Computed values

* gas-phase dissociative ionization e⁻ + Cr(CO)4(NMe3) → Cr(CO)3(NMe3) + CO⁺ + 2 e⁻: B2GP-PLYP-D3(BJ)//ωB97X-D3(BJ) (remark: not checked against measurements) thermochemical threshold energy at 0 K 15.59 eV